Computed values

Sr4Bi2S (space group I4/mmm)
functional: r2SCAN+rVV10
field gradient Vzz (Bi): -27.7 ×10²¹ V/m²
field gradient's asymmetry (Bi): 0.00
quadrupole coupling size (Bi): 282 MHz
highest NQR line (Bi): 47.0 MHz
field gradient Vzz (S): 4.62 ×10²¹ V/m²
field gradient's asymmetry (S): 0.00

Ag$_2$CdSnSe$_3$S (space group Cm, no. 8)
functional: r2SCAN+rVV10
field gradient Vzz (Ag): -4.45 ×10²¹ V/m²
field gradient's asymmetry (Ag): 0.38
field gradient Vzz (Cd): 3.53 ×10²¹ V/m²
field gradient's asymmetry (Cd): 0.38
field gradient Vzz (Sn): -0.66 ×10²¹ V/m²
field gradient's asymmetry (Sn): 0.68

PbIn2ThBr8 (space group P2/m, No. 10)
functional: r2SCAN+rVV10
field gradient Vzz (Pb): -20.8 ×10²¹ V/m²
field gradient's asymmetry (Pb): 0.49
field gradient Vzz (In): 7.20 ×10²¹ V/m²
field gradient's asymmetry (In): 0.13
quadrupole coupling size (In): 134 MHz
highest NQR line (In): 22.4 MHz

Mg3In2Se6 (space group R3)
functional: r2SCAN+rVV10
field gradient Vzz (Mg): -1.19 ×10²¹ V/m²
field gradient's asymmetry (Mg): 0.19
quadrupole coupling size (Mg): 5.72 MHz
highest NQR line (Mg): 1.70 MHz

TaNb$_2$Te$_4$Se$_2$ (space group P3m1, no. 156)
functional: r2SCAN+rVV10
field gradient Vzz (Ta): -16.9 ×10²¹ V/m²
field gradient's asymmetry (Ta): 0.00
quadrupole coupling size (Ta): 1295 MHz
highest NQR line (Ta): 278 MHz

KTlReBr6 (space group P-31c)
functional: r2SCAN+rVV10
field gradient Vzz (Re): -0.152 ×10²¹ V/m²
field gradient's asymmetry (Re): 0.00
quadrupole coupling size (Re): 7.11 MHz
highest NQR line (Re): 2.13 MHz
field gradient Vzz (Br): 33.9 ×10²¹ V/m²
field gradient's asymmetry (Br): 0.17

NiPd$_3$O$_6$ (space group Cmmm, no. 65)
functional: r2SCAN+U
field gradient Vzz (Ni): 8.65 ×10²¹ V/m²
field gradient's asymmetry (Ni): 0.43
quadrupole coupling size (Ni): 33.9 MHz
highest NQR line (Ni): 17.5 MHz

Na$_2$Au$_2$ThTe$_4$ (space group C2/m, no. 12)
functional: r2SCAN+rVV10
field gradient Vzz (Na): 0.26 ×10²¹ V/m²
field gradient's asymmetry (Na): 0.10
quadrupole coupling size (Na): 0.664 MHz
highest NQR line (Na): 0.332 MHz
field gradient Vzz (Th): 13.6 ×10²¹ V/m²
field gradient's asymmetry (Th): 0.74

ZrNi5Al2 (space group I4/mmm)
functional: r2SCAN
field gradient Vzz (Zr): -0.88 ×10²¹ V/m²
field gradient's asymmetry (Zr): 0.00
quadrupole coupling size (Zr): 3.73 MHz
highest NQR line (Zr): 1.12 MHz
field gradient Vzz (Al): -0.10 ×10²¹ V/m²
field gradient's asymmetry (Al): 0.00

C$_8$H$_7$F$_3$O (space group P2$_1$2$_1$2$_1$, no. 19)
functional: r2SCAN+rVV10
field gradient Vzz (O): -16.2 ×10²¹ V/m²
field gradient's asymmetry (O): 0.98
quadrupole coupling size (O): 10.0 MHz
highest NQR line (O): 2.65 MHz

Ca2MnAsO6 (space group P21/m)
functional: r2SCAN+U
field gradient Vzz (Mn): 1.36 ×10²¹ V/m²
field gradient's asymmetry (Mn): 0.96
quadrupole coupling size (Mn): 10.8 MHz
highest NQR line (Mn): 2.88 MHz
field gradient Vzz (As): -10.8 ×10²¹ V/m²
field gradient's asymmetry (As): 0.95

La2RhSi2 (space group C2/m)
functional: r2SCAN
field gradient Vzz (Rh): 15.6 ×10²¹ V/m²
field gradient's asymmetry (Rh): 0.13